Q: What does RPBE//rev-vdW-DF2 give for the reaction SiHCl* → SiCl* + H* on Mo(321)?
A: The energy barrier for the surface reaction from the adsorbed initial state is 0.01 eV.

Q: What does RPBE//rev-vdW-DF2 give for the O-transfer step from adsorbed HCOOH to the Ru(0001) surface, HCOOH* → CHOH* + O*?
A: The energy barrier for the surface reaction from the adsorbed initial state is 0.90 eV and the transition-state level on the energy profile, with the gas-phase reactant as zero is 0.72 eV.